NiFeO3 [R3] by HSE06 -> calculated minimum direct energy gap 1.67 eV
monoclinic NaInCl2F2 [P2/c, no. 13] by r2SCAN -> calculated minimum direct energy gap 4.14 eV
stannite copper cobalt tin sulphide by HSE06 -> calculated minimum direct energy gap 1.57 eV, calculated band gap with SOC 1.52 eV
tetragonal BeCdSn2As4 [I-42m, no. 121] by HSE06 -> calculated minimum direct energy gap 0.67 eV, calculated band gap with SOC 0.55 eV, calculated lowest direct bandgap including spin-orbit interaction 0.55 eV
hexagonal Sr3Ta6Si4O26 [P-62m, no. 189] by GW (G₀W₀@r2SCAN) -> calculated minimum direct energy gap 5.34 eV, VBM quasiparticle weight Z 0.76, spectral weight of the quasiparticle peak at the CBM 0.81, calculated band gap with SOC 5.31 eV, calculated lowest direct bandgap including spin-orbit interaction 5.31 eV
monoclinic C10H10O6 [C2/c, no. 15] by r2SCAN+rVV10 -> calculated minimum direct energy gap 2.26 eV
orthorhombic MnSnSb2O8 [Cmmm, no. 65] by HSE06 -> calculated minimum direct energy gap 0.81 eV
hexagonal Ho3CuSiS7 [P6_3, no. 173] by HSE06 (remark: 4f levels left out) -> calculated minimum direct energy gap 3.01 eV
cubic Cs2BaPuO6 [Fm-3m, no. 225] by HSE06 -> calculated minimum direct energy gap 2.41 eV, calculated band gap with SOC 1.90 eV, calculated lowest direct bandgap including spin-orbit interaction 1.94 eV
orthorhombic Bi2ZrO5 [Pnma, no. 62] by HSE06 -> calculated minimum direct energy gap 2.41 eV, calculated band gap with SOC 2.01 eV, calculated lowest direct bandgap including spin-orbit interaction 2.01 eV
monoclinic manganese metatitanate [C2/m, no. 12] by HSE06 -> calculated minimum direct energy gap 3.76 eV
tetragonal Tl2AgCu2F7 [I4/mmm, no. 139] by HSE06 -> calculated minimum direct energy gap 3.79 eV
monoclinic Tl3GeF7 [Cm, no. 8] by r2SCAN+rVV10 -> calculated minimum direct energy gap 4.06 eV, calculated band gap with SOC 3.46 eV
orthorhombic SrVO3Cl [Pnma, no. 62] by HSE06 -> calculated minimum direct energy gap 3.43 eV, calculated band gap with SOC 3.43 eV
monoclinic CaAgScS3 [P2_1/m, no. 11] by HSE06 -> calculated minimum direct energy gap 1.67 eV, calculated band gap with SOC 1.54 eV
hexagonal TiV3S8 [P6_3mc, no. 186] by HSE06 -> calculated minimum direct energy gap 0.36 eV
monoclinic LaHfF7 [P2_1, no. 4] by r2SCAN -> calculated minimum direct energy gap 7.38 eV, calculated band gap with SOC 7.29 eV
cubic Rb2NaGdF6 [Fm-3m, no. 225] by HSE06 -> calculated minimum direct energy gap 8.35 eV
triclinic C13H11N3O2Os [P-1, no. 2] by HSE06 -> calculated minimum direct energy gap 3.11 eV, calculated band gap with SOC 3.03 eV, calculated lowest direct bandgap including spin-orbit interaction 3.09 eV
monoclinic cobalt hydroxybromide [C2/m, no. 12] by HSE06 -> calculated minimum direct energy gap 4.30 eV
RbLiSm2S4 [Cmcm] by HSE06 (remark: 4f levels left out) -> calculated minimum direct energy gap 2.72 eV
orthorhombic SrCaMgAsP [Cmc2_1, no. 36] by HSE06 -> calculated minimum direct energy gap 1.92 eV, calculated band gap with SOC 1.58 eV
tetragonal Rb5AuCl4 [I4/mmm, no. 139] by HSE06 -> calculated minimum direct energy gap 3.36 eV, calculated band gap with SOC 3.29 eV, calculated lowest direct bandgap including spin-orbit interaction 3.29 eV
triclinic C5H6O4 [P-1, no. 2] by HSE06 -> calculated minimum direct energy gap 5.18 eV, calculated band gap with SOC 5.12 eV
rhombohedral MnPaF6 [R-3, no. 148] by HSE06 -> calculated minimum direct energy gap 3.57 eV
monoclinic BaSnS2 [Pm, no. 6] by HSE06 -> calculated minimum direct energy gap 1.32 eV, calculated band gap with SOC 1.24 eV, calculated lowest direct bandgap including spin-orbit interaction 1.26 eV [measured: BaSnS2 (monoclinic, P21/c): band gap = 2.4 eV]
triclinic Ba2InTe4 [P-1, no. 2] by HSE06 -> calculated minimum direct energy gap 1.18 eV, calculated band gap with SOC 1.09 eV, calculated lowest direct bandgap including spin-orbit interaction 1.09 eV
monoclinic HgPu2Br6 [C2/m, no. 12] by r2SCAN+rVV10 -> calculated minimum direct energy gap 0.85 eV, calculated band gap with SOC 0.81 eV
tetragonal Ca2Bi [I4/mmm, no. 139] by r2SCAN+rVV10 -> calculated minimum direct energy gap 0.27 eV, calculated band gap with SOC 0.13 eV
rhombohedral Lu2NiGeO6 [R-3, no. 148] by HSE06 -> calculated minimum direct energy gap 5.25 eV
triclinic C12H10N2O3 [P-1, no. 2] by HSE06 -> calculated minimum direct energy gap 2.92 eV, calculated band gap with SOC 2.92 eV
hexagonal Na3Ca3AlP4 [P6_3mc, no. 186] by HSE06 -> calculated minimum direct energy gap 1.91 eV, calculated band gap with SOC 1.91 eV